DFT results

## Sr3GeO4 (space group Amm2)
HSE06 results
ΔHf: -2.39 eV per atom